First-principles data

We ran r2SCAN+rVV10 on a 2D sheet of MoAg₂Br₆ [R3̄] (2-layer) and found that its cleavage energy is 0.3 J m⁻².
We ran DFT-LDA on a sheet of 2H-NbTe2 [P63/mmc] (2 layers) and found that its cleavage energy is 0.4 J m⁻².